Simulation summary

r²SCAN gives an O atom (bonded to 4 Zn; 2.83 Å from the defect) at interstitial H (charge -1; as H on metal; nearest metals Zn at 1.7 Å, Zn at 1.7 Å, Zn at 2.6 Å, Zn at 2.8 Å and Zn at 3.3 Å) in a-InGaZnO<sub>4</sub> (remark: not checked against measurements; a learned potential made the glass; usually not the lowest form at this charge; includes a lasting rearrangement of the glass; without the cell's charged background, about 0.2 eV higher per unit of positive charge; with the core hole its sign may differ) an initial-state oxygen 1s core-electron binding energy minus its mean value in the film without defects of 0.33 eV and an O 1s BE shift (initial state only, same atom, defective minus pristine) of 0.14 eV.